Calculated properties

beta-ZrNCl, neutral point defect Cl<sub>i</sub>, cell size N<sub>atoms</sub> = 24
functional: SCAN
remark: doubtful: the moment doesn't fit the electron count, so bands are partly filled on this k-mesh
computed HOMO-LUMO gap: 0.000 eV

MgY<sub>2</sub>C<sub>2</sub>(11-20) surface [P-6m2], 7.5 Å thick layer
functional: DFT (PBEsol)
surface formation energy: 1.28 J/m2

D019 WIr3 [P63/mmc], (0001) surface, 6.6 Å film
functional: r2SCAN meta-GGA
mean density of states in a window of roughly ±0.2 eV centred on E<sub>F</sub>: 0.608 states/eV per atom

TiNbSi<sub>4</sub> [Amm2], neutral point defect Vac<sub>Si</sub> (site 3 of 4), cell size N<sub>atoms</sub> = 30
functional: PW91
mean density of states in a window of roughly ±0.4 eV centred on E<sub>F</sub>: 0.332 states/eV per atom

HfZrSn2S8 [Pm], sheet, 2 layers
functional: r2SCAN+D3(BJ)-ATM
E<sub>vac</sub> − E<sub>CBM</sub>: 5.31 eV

In<sub>4</sub>SbAs<sub>3</sub> [P-43m]
functional: DFT (PBE)
remark: doubtful
highest Gamma-point phonon wavenumber of the calculated cell: 190.3 cm⁻¹

BN [P-6m2], 2D sheet, N = 3 layers
functional: DFT-LDA
ionization energy: 6.04 eV

B20 PtAl, neutral point defect Vac<sub>Pt</sub>, supercell of 32 atoms, under aluminum-rich conditions
functional: r2SCAN meta-GGA
formation energy E<sub>f</sub>: -0.03 eV

Li<sub>2</sub>PdO<sub>2</sub>(0 1 0) surface [Immm], 3.8 Å thick layer
functional: HSE06@PBE
E<sub>vac</sub> − E<sub>CBM</sub>: 2.05 eV

K2Ag4S3 [C2/m]
functional: rSCAN
remark: doubtful: it includes the strain energy of another functional's geometry
ΔH<sub>f</sub>: -0.59 eV per atom

Mo3SnS8 [P-6m2], neutral Mo vacancy (site 2 of 2), 36-atom cell
functional: rev-vdW-DF2
mean density of states in a window of roughly ±0.4 eV centred on E<sub>F</sub>: 0.172 states/eV per atom

Ru<sub>2</sub>GeSi(0 0 1) surface [P2<sub>1</sub>], 9.5 Å thick layer
functional: DFT (PBE)
remark: doubtful: it includes the strain energy of another functional's geometry
surface formation energy: 2.06 J/m2

CoSe [P4/nmm], 2D sheet, thickness 1 layer
functional: DFT-LDA
computed band gap E<sub>g</sub>: 0.00 eV

β-Lu<sub>2</sub>Si<sub>2</sub>O<sub>7</sub>
functional: DFT (PBEsol)
highest Gamma-point phonon wavenumber of the calculated cell: 1088 cm⁻¹

Zr2VZn3 [R-3m]
functional: DFT-LDA
mean density of states in a window of roughly ±0.4 eV centred on E<sub>F</sub>: 1.099 states/eV per atom
maximum local spin moment: 0.000 μ_B

ScAlO<sub>3</sub>(11-20) surface [R3c], 7.6 Å thick layer
functional: DFT (PBEsol)
ionization energy: 6.60 eV